formula; space group; theory; result
CuAu-I-type AsGa₂Sb; -; PET-OMat-S (machine-learned potential); ΘD (elastic) 278.1 K
ScNbGa2Sb2; Pm; PBEsol; cell volume per atom 19.4 Å³ per atom